crystal & case & theory & remark & result \\
\hline
gaseous AuBr2 & name: gold dibromide & PBE0-D3(BJ)//ωB97X-D3(BJ) & not checked against measurements; includes a large, rough spin-orbit shift; a ground state's spin is unsure; the ion may have a lower form & adiabatic ionization energy (the cation is rearranged) 10.28 eV \\
gaseous Ir(C2H4)2 & name: bis(ethylene)iridium & PBE0-D3(BJ)//ωB97X-D3(BJ) & not checked against measurements; a ground state's spin is unsure; the ion may have a lower form & adiabatic ionization energy 7.43 eV \\
gaseous RuOBr & name: bromooxoruthenium & r²SCAN-D4//ωB97X-D3(BJ) & not checked against measurements; a ground state's spin is unsure & adiabatic ionization energy 9.24 eV; vertical electron affinity 1.95 eV; adiabatic electron affinity 2.39 eV \\
gaseous Rh(C2H4)(CO) & name: carbonyl(ethylene)rhodium & r²SCAN-D4//ωB97X-D3(BJ) & not checked against measurements; a ground state's spin is unsure & adiabatic ionization energy 7.30 eV \\
gaseous CdCl2 & name: cadmium dichloride & r²SCAN-D4//ωB97X-D3(BJ) & not checked against measurements & adiabatic ionization energy 10.88 eV; vertical electron affinity 0.65 eV; adiabatic electron affinity 1.62 eV; anion vertical detachment energy 2.68 eV \\
gaseous MnBr(CO)3 & name: bromotricarbonylmanganese & ωB97M-V//ωB97X-D3(BJ) & not checked against measurements; far from the other functionals & adiabatic ionization energy 6.75 eV \\
gaseous Ni(acac)2 & name: bis(acetylacetonato)nickel & B2GP-PLYP-D3(BJ)//ωB97X-D3(BJ) & not checked against measurements; a ground state's spin is unsure & adiabatic ionization energy 7.92 eV \\
gaseous CBr2I & name: dibromoiodomethyl radical & B2GP-PLYP-D3(BJ)//ωB97X-D3(BJ) & - & adiabatic ionization energy 7.59 eV \\
gaseous WF5(NEtMe) & name: (ethylmethylamido)pentafluorotungsten & ωB97M-V//ωB97X-D3(BJ) & not checked against measurements; the ion is at best metastable & adiabatic ionization energy 9.04 eV \\
gaseous GaH2(NMe2) & name: (dimethylamido)dihydridogallium & CCSD(T)//ωB97X-D3(BJ) & not checked against measurements & adiabatic ionization energy 8.02 eV \\
gaseous Cr(CO)4 & name: tetracarbonylchromium & PBE0-D3(BJ)//ωB97X-D3(BJ) & a ground state's spin is unsure & adiabatic ionization energy 6.89 eV \\
gaseous InCl2(thf) & name: dichloro(tetrahydrofuran)indium & ωB97M-V//ωB97X-D3(BJ) & not checked against measurements & adiabatic ionization energy 6.72 eV \\
gaseous CF3OH & name: trifluoromethanol & r²SCAN-D4//ωB97X-D3(BJ) & - & adiabatic ionization energy 12.57 eV \\
gaseous ScClI & name: chloroiodoscandium & ωB97M-V//ωB97X-D3(BJ) & not checked against measurements & adiabatic ionization energy 7.20 eV \\
gaseous Ta(GeH3)Cl3 & name: trichloro(germyl)tantalum & ωB97M-V//ωB97X-D3(BJ) & not checked against measurements & adiabatic ionization energy 7.17 eV \\
gaseous BH(CF3) & name: hydrido(trifluoromethyl)boron & ωB97M-V//ωB97X-D3(BJ) & not checked against measurements & adiabatic ionization energy 8.76 eV \\
gaseous GeCl2(OSiH3) & name: dichloro(siloxo)germanium & ωB97M-V//ωB97X-D3(BJ) & not checked against measurements & adiabatic ionization energy 8.09 eV \\
gaseous CH3CH2CH2S & - & ωB97M-V//ωB97X-D3(BJ) & not checked against measurements & adiabatic ionization energy (the cation is rearranged) 6.88 eV \\
gaseous MnMe & name: methylmanganese & PBE0-D3(BJ)//ωB97X-D3(BJ) & not checked against measurements; a ground state's spin is unsure & adiabatic ionization energy 6.56 eV; vertical electron affinity 0.72 eV; adiabatic electron affinity 0.74 eV \\
gaseous GeHF3 & name: trifluorogermane & ωB97M-V//ωB97X-D3(BJ) & not checked against measurements & adiabatic ionization energy 13.24 eV; adiabatic electron affinity 0.65 eV; anion vertical detachment energy 2.94 eV \\
gaseous GaEt3 & name: triethylgallium (TEGa) & r²SCAN-D4//ωB97X-D3(BJ) & not checked against measurements & adiabatic ionization energy 7.67 eV \\
gaseous AsHMe & name: hydrido(methyl)arsenic & B2GP-PLYP-D3(BJ)//ωB97X-D3(BJ) & - & adiabatic ionization energy 8.48 eV \\
gaseous BBr2 & name: boron dibromide & r²SCAN-D4//ωB97X-D3(BJ) & - & adiabatic ionization energy 7.25 eV \\
gaseous FeO(OH)2 & name: dihydroxooxoiron & B2GP-PLYP-D3(BJ)//ωB97X-D3(BJ) & not checked against measurements; spin-contaminated; a ground state's spin is unsure & adiabatic ionization energy 9.80 eV \\